Calculated properties

| Crystal | Case | Functional | Remark | Result |
|---|---|---|---|---|
| vapor-phase conversion of MoBr$_{4}$ into Mo(C$_{2}$H$_{5}$)Br$_{4}$I via CH$_{3}$CH$_{2}$I oxidative addition | - | r2SCAN-D4//ωB97X-D3(BJ) | the same calculation in ωB97M-V missed its lab check on transition metals' reaction enthalpies | ΔH$_{r}$(T = 298 K) 92.4 kJ/mol |
| amorphous indium gallium zinc oxide with an atomic ratio of In:Ga:Zn = 1:3:6 | Zn atom (neighbours O at 1.92, 1.92 and 2.07 Å; H at 1.68 Å; nearest metal Zn at 2.67 Å; 1.68 Å from the defect) at interstitial H (charge -1; as H on metal; nearest metals Zn at 1.7 Å, Zn at 1.7 Å, Zn at 3.1 Å, Zn at 3.1 Å and Zn at 3.3 Å) | r2SCAN meta-GGA | such values missed their lab check; a learned potential made the glass; usually not the lowest form at this charge; the sign means little, as η is near 1 | ⁶⁷Zn quadrupole coupling C_Q (eQV_zz/h) -19.2 MHz; EFG asymmetry parameter η 0.95 |
| Si-substituted rutile GeO$_{2}$ (P42/mnm) ([Si] = 7.5×10²⁰ cm⁻³, 2.08% of Ge sites) | periodically doped with neutral impurities, r2SCAN cell parameters from before doping, excluding SOC | r2SCAN meta-GGA | the same calculation in HSE06 missed its lab check | calculated bandgap shift upon doping, measured between the host-like band edges 0.001 eV |
| amorphous In-Zn-O with In:Zn = 1:5 | Zn atom (neighbours O at 1.93, 1.96, 2.02 and 2.09 Å; nearest metal Zn at 2.74 Å), quenched structure 4, no defects | r2SCAN ΔSCF | not checked against measurements; a learned potential made the glass | Zn 2p chemical shift in binding energy, referenced to the average of all Zn sites in the defect-free film -0.11 eV |
| InP(100)-(2×2) terminated by P dimers each carrying one H | etch step *PH + HCl(g) → Cl (on 2 In) + *PH-H (HCl splitting its H-Cl bond), in-plane supercell area: 1.39 nm2 | r2SCAN+rVV10 | not checked against measurements | energy of adsorption before the reaction step (negative if bound) -0.40 eV; reaction energy from the separated reactants to the product -1.05 eV |
| AlN | titanium dopant on an aluminum site (Ti$_\text{Al}$), charge -1, spin 1, about C3v symmetry, nucleus: N with 3 Al at 1.84 Å and 1 Ti at 2.22 Å, 2.22 Å from the atom with the most spin | DD-PBE0 on HSE06 geometries | - | ¹⁴N isotropic hyperfine coupling constant -2.52 MHz; dipolar hyperfine coupling T of ¹⁴N (A∥ = A$_{iso}$ + 2T) -0.33 MHz; ¹⁴N nuclear quadrupole coupling constant -0.17 MHz; net spin within the atom's Voronoi cell 0.046 electrons |
| the reaction Hf(NH3)Br3* → Hf(HBr)(NH2)Br2* on Hf/N-terminated HfN(100) | - | optB88-vdW//rev-vdW-DF2 | the same calculation in rev-vdW-DF2 missed its lab check | activation energy from the adsorbed reactant 1.68 eV |
| GaF$_{3}$(01-12) with a single GaF$_{3}$ unit added | ligand transfer F* + SiCl2(CH3)2 → Cl* + SiFCl(CH3)2, which hands Cl to the added Ga atom (originally bonded to 6 F), in-plane supercell area: 2.01 nm2 | r2SCAN+rVV10 | - | ΔE$_{ZPE}$ for the barrier measured from the adsorbed state -0.02 eV; zero-point vibrational energy correction to the TS energy, with separated reactants as the zero of energy -0.01 eV; ZPE correction to the adsorption energy before reaction 0.01 eV |
| amorphous In-Ga-Zn oxide (In:Ga:Zn = 5:1:6) | Zn atom (neighbours O at 1.92, 2.00 and 2.01 Å; H at 1.56 Å; nearest metal In at 2.89 Å; 1.56 Å from the defect) at interstitial H (charge -1; as H on metal; nearest metals Zn at 1.6 Å, In at 2.0 Å, Zn at 2.4 Å, Zn at 2.6 Å and Zn at 3.2 Å) | r2SCAN meta-GGA | not checked against measurements; a learned potential made the glass; usually not the lowest form at this charge; includes a lasting rearrangement of the glass; without the cell's charged background, about 0.2 eV higher per unit of positive charge; with the core hole its sign may differ | initial-state Zn 1s core-level shift (CLS) from the mean Zn binding energy in the defect-free film 0.70 eV; initial-state Zn 1s core-level binding energy shift relative to the same atom in the defect-free structure 0.47 eV |
| amorphous indium gallium zinc oxide with an atomic ratio of In:Ga:Zn = 3:2:1 | In atom (bonded to 6 O; 3.47 Å from the defect) at interstitial H (charge -1; as H on metal; nearest metals In at 1.8 Å, In at 2.2 Å, Zn at 2.8 Å, In at 3.2 Å and Ga at 3.4 Å) | r2SCAN meta-GGA | such values missed their lab check, which had only other elements; a learned potential made the glass; usually not the lowest form at this charge | nuclear quadrupole interaction constant C_Q(¹¹⁵In) 251 MHz; EFG asymmetry parameter η 0.70 |
| the gas-phase protolysis Ti(OH)2F2 + H2O → Ti(OH)3F + HF | - | CCSD(T)//ωB97X-D3(BJ) | the same calculation in ωB97M-V missed its lab check on transition metals' reaction enthalpies | ΔH$_{r}$(T = 298 K) 40.0 kJ/mol |
| PbF$_{2}$(111) in the β phase | reaction PbCl2* → Pb vacancy + PbCl2(g) at a top Pb atom (originally bonded to 7 F), in-plane supercell area: 1.35 nm2 | HSE06-D3(BJ)//r2SCAN+rVV10 | not checked against measurements; may include a rearrangement of the surface; the vacancy's form may be peculiar to r2SCAN+rVV10 | energy change on desorption of the etch product 2.93 eV |
| α-Bi$_{2}$Se$_{3}$ | aluminum interstitial (Al$_\text{i}$) | DD-RSH-CAM + a hydrogenic model with r2SCAN's band mass | a lower state may be missing; spin-orbit coupling matters here, and is left out; this method missed its lab check | (2+/3+) level relative to the valence band maximum 0.74 eV; (2+/3+) level's depth below the conduction band minimum 0.01 eV; (+/2+) level relative to the valence band maximum 0.75 eV; (+/2+) level's depth below the conduction band minimum 0.00 eV; (0/+) level relative to the valence band maximum 0.75 eV; donor ionization energy (0/+) 0.00 eV |
| Ru(0001) (clean) | band of the symmetric C-H stretch of CH3 bonded to O (one mode per cell) at the reacting site before the step OMe* → H2C=O* + H* (earlier: OMe is adsorbed alone), slab model with a cell area of 1.0 nm² | r2SCAN+rVV10 | not checked against measurements | I$_{IR}$ per cell (E ⊥ surface) 22 km/mol |
| heavily doped Ge (Fd-3m) with V substituting for 1.56% of the host atoms (6.8×10²⁰ cm⁻³) | periodic neutral impurities, r2SCAN lattice of the undoped host, spin-orbit coupling neglected, conduction band minimum taken at the L point | TASK on r2SCAN geometries | not checked against measurements | doping-induced valence band edge shift (aligned at the host cores) -0.092 eV; spectral weight retained by the valence band edge 81 %; V share of the VB edge 9.2 %; valence band edge spin splitting (minority minus majority) 0.209 eV; CBM energy of the doped crystal relative to the pristine CBM, after alignment at the host cores 0.092 eV; Bloch character retained by the conduction band edge 88 % |
| GaP | magnesium–vacancy complex (Mg$_\text{Ga}$–V$_\text{Ga}$), lowest-energy configuration for each charge state | HSE06 hybrid DFT | the pair may not be bound; an unsure charge correction; not checked against measurements | pressure derivative of the (-3/-4) level position above the valence-band maximum 17 meV/GPa; pressure coefficient of E$_{C}$ − ε(-3/-4) -37 meV/GPa |